{"compound": "clean (110) surface of tungsten", "system": "(cyclopentadienyl)tris(dimethylamido)hafnium adsorbed on a full inhibitor layer of CF3COOH (bound by CF3COOH → C2OF3* + O* + ½ H2; 3.4 per nm²), cell footprint 1.48 nm², gas pressure set to 10 Pa", "method": "transition-state theory on rev-vdW-DF2//r²SCAN+rVV10", "remark": "not checked against measurements; the adsorbed precursor is ionized, so this holds only at about one per cell; with estimated vibrations", "log10 of the equilibrium fractional coverage by the intact molecule, ignoring reactions (250 °C)": -5.1}
{"compound": "Ru(0001) with 1.0 Cl per nm² on its terrace", "system": "etch step *Ru + *Cl → RuCl(g) (the Ru is an adatom, and takes Cl from the terrace), 1.01 nm² cell", "method": "rev-vdW-DF2//r²SCAN+rVV10", "remark": "not checked against measurements; the open-shell product is less sure", "overall barrier (largest rise from any state to a later one, desorption included) [eV]": 5.91}
{"compound": "hydroxylated α-cristobalite SiO₂(101) (single silanols, 4.9 OH/nm²)", "system": "band of the torsion of OH bonded to Si (one mode per cell) at the reacting site after the step O-H* + HfBr4 → O-HfBr3* + HBr, 1.6 nm² surface cell", "method": "r²SCAN+rVV10", "remark": "not checked against measurements; the product may have lower forms", "infrared intensity (per cell, field normal to the surface) [km/mol]": 0.7}
{"compound": "amorphous InGaZnO₄ (a-InGaZnO₄)", "system": "O atom (bonded to 2 In and 1 Ga; to 2 In, 1 Ga and 1 Zn without the defect; 1.95 Å from the defect) at an O vacancy (charge +2; the missing O was bonded to 1 In, 1 Ga and 1 Zn; nearest metals In at 2.1 Å, Zn at 2.2 Å, Ga at 2.4 Å, Zn at 2.9 Å and Zn at 3.0 Å)", "method": "LAK on r²SCAN geometries", "remark": "such values missed their lab check; a learned potential made the glass", "quadrupole coupling C_Q of ¹⁷O [MHz]": 5.73}
{"compound": "m-hafnium dioxide", "system": "Si–Si defect pair (SiHf–SiHf), charge 0, C1 symmetry, atom: the defect's Si with the shorter distance to its nearest O, with 4 O as neighbours", "method": "r²SCAN", "single-atom (Einstein) wavenumber (stiffest axis, with all other atoms held) [cm-1]": 628, "single-atom (Einstein) wavenumber (middle axis, with all other atoms held) [cm-1]": 616, "single-atom (Einstein) wavenumber (softest axis, with all other atoms held) [cm-1]": 509}
{"compound": "a (001) superlattice of rutile TiO2 and SnO2", "system": "1 and 1 cation planes in turn, stress-free, space group Cmm2", "method": "r²SCAN+rVV10", "remark": "not checked against measurements", "share of O in the valence band edge": 1, "share of Ti in the conduction band edge": 0.73, "share of Sn in the conduction band edge": 0.14, "share of O in the conduction band edge": 0.13}
{"compound": "clean (110) surface of molybdenum", "system": "MoCl5 adsorbed on a full inhibitor layer of butanal (bound by butanal → C4H7O* + ½ H2; 5.9 per nm²), less one molecule per cell,, surface cell area 1.54 nm²", "method": "r²SCAN+rVV10", "remark": "the adsorbed precursor is ionized, so this holds only at about one per cell", "shortest distance from the molecule's Cl to an inhibitor's H [Å]": 2.66, "height of the precursor's Mo above the undisturbed layer's top heavy atom [Å]": 1.1, "net Bader charge of the adsorbed molecule [e]": -0.81}
{"compound": "anatase-structured TiO₂–HfO₂ ordered as a (100) superlattice", "system": "sublayers of 1 and 1 cation planes, respectively, stress-free P21/m structure", "method": "HSE06 on r²SCAN+rVV10 geometries", "remark": "not checked against measurements", "calculated band gap [eV]": 4.08}